At the r2SCAN level, the (100) surface of tetragonal Ag₂CaGaS₄ (I4̄2m) (16.9 Å film) shows a γ_surf of 0.4 J m-2.
According to SG4, the (100) surface of tetragonal AgI₄Li₂Na (I4̄2m) (16.5 Å film) (remark: doubtful: it includes the strain energy of another functional's geometry) has a γ_surf of 0.3 J m-2.
At the HSE06 level, the (112̄0) surface of rhombohedral CGeV₂ (R3m) (4.4 Å film) (remark: doubtful: it includes the strain energy of another functional's geometry) shows a γ_surf of 2.5 J m-2.
At the LDA level, the (100) surface of tetragonal Co₂RuTa (I4/mmm) (5.5 Å film) (remark: doubtful: it includes the strain energy of another functional's geometry) shows a γ_surf of 3.7 J m-2.
At the PBEsol level, the (100) surface of SrRuAgP (P4/nmm) (7.9 Å film) shows a γ_surf of 1.2 J m-2.
According to PBEsol, the (101̄0) surface of hexagonal GaPt₂Y (P6₃/mmc) (11.3 Å film) has a γ_surf of 1.9 J m-2.
At the r2SCAN level, the (010) surface of monoclinic CdHg₂S₃ (Cc) (18.6 Å film) shows a γ_surf of 0.3 J m-2.
According to SCAN+rVV10, the (101) surface of MnFe2Ni3 (P4/mmm) (9.5 Å film) (remark: doubtful: it includes the strain energy of another functional's geometry) has a γ_surf of 2.7 J m-2.